Simulation summary

Formula, System, Functional, Remark, Result
amorphous indium gallium oxide with an atomic In:Ga ratio of 1:5, "Ga atom (bonded to 4 O; 3.86 Å from the defect) at interstitial H (charge -1; as a hydroxyl; nearest metals Ga at 2.2 Å, Ga at 2.3 Å, In at 2.7 Å, Ga at 3.3 Å and Ga at 3.6 Å)", HSE06 on r2SCAN geometries, "such values missed their lab check; a learned potential made the glass; the structure isn't a minimum in HSE06; it may ionize in a larger cell; metals trap two of the electrons, and in HSE06 such forms are almost never as stable as charge +1", ⁷¹Ga C_Q 14.7 MHz
amorphous indium gallium oxide with an atomic In:Ga ratio of 1:2, "Ga atom (bonded to 4 O; 3.69 Å from the defect) at an O vacancy (charge +2; the missing O was bonded to 3 Ga; nearest metals Ga at 2.0 Å, Ga at 2.1 Å, Ga at 2.2 Å, In at 3.2 Å and Ga at 3.7 Å)", LAK on r2SCAN geometries, such values missed their lab check; a learned potential made the glass; includes a lasting rearrangement of the glass, ⁷¹Ga C_Q -20.8 MHz
amorphous Ga-Zn oxide (Ga:Zn = 2:1), "Ga atom (bonded to 4 O at 1.82 to 1.93 Å), defect-free, quenched sample 6", DFT-r2SCAN, such values missed their lab check; a learned potential made the glass, ⁷¹Ga C_Q -20.6 MHz; quadrupole asymmetry parameter η 0.70
amorphous In-Ga-Zn oxide (In:Ga:Zn = 1:4:1), "Ga atom (bonded to 4 O and 1 H; to 4 O without the defect; 2.16 Å from the defect) at interstitial H (charge -1; as H on metal; nearest metals Ga at 1.8 Å, In at 1.9 Å, Ga at 2.2 Å, Ga at 3.2 Å and Ga at 3.3 Å)", LAK on r2SCAN geometries, such values missed their lab check; a learned potential made the glass; usually not the lowest form at this charge; includes a lasting rearrangement of the glass, ⁷¹Ga C_Q -11.0 MHz
amorphous gallium zinc oxide with an atomic Ga:Zn ratio of 5:1, "Ga atom (bonded to 4 O; 3.75 Å from the defect) at interstitial H (charge -1; as a hydroxyl; nearest metals Ga at 2.3 Å, Zn at 2.4 Å, Ga at 2.6 Å, Ga at 3.1 Å and Zn at 3.2 Å)", HSE06 on r2SCAN geometries, such values missed their lab check; a learned potential made the glass; metals trap two of the electrons, ⁷¹Ga C_Q -18.1 MHz
amorphous indium gallium oxide with an atomic In:Ga ratio of 1:1, "Ga atom (bonded to 4 O; 3.89 Å from the defect) at interstitial H (charge -1; as H on metal; nearest metals In at 1.8 Å, In at 2.1 Å, In at 3.1 Å, Ga at 3.3 Å and Ga at 3.3 Å)", LAK on r2SCAN geometries, "such values missed their lab check; a learned potential made the glass; usually not the lowest form at this charge; includes a lasting rearrangement of the glass; the sign means little, as η is near 1", ⁷¹Ga C_Q 16.4 MHz
amorphous Ga2O3, "Ga atom (bonded to 4 O; 3.28 Å from the defect) at an O vacancy holding one H (charge -1; as H on metal; the missing O was bonded to 3 Ga; nearest metals Ga at 1.5 Å, Ga at 1.8 Å, Ga at 2.2 Å, Ga at 3.3 Å and Ga at 3.4 Å)", DFT-r2SCAN, such values missed their lab check; a learned potential made the glass; metals trap two of the electrons, ⁷¹Ga C_Q -25.2 MHz; quadrupole asymmetry parameter η 0.29
a-In–Ga–Zn–O with cation ratio In:Ga:Zn = 2:3:1, "Ga atom (bonded to 4 O at 1.84 to 1.88 Å) (the lower in coupling of 2 such), defect-free, melt-quenched sample 7", DFT-r2SCAN, such values missed their lab check; a learned potential made the glass, ⁷¹Ga C_Q -15.7 MHz; quadrupole asymmetry parameter η 0.34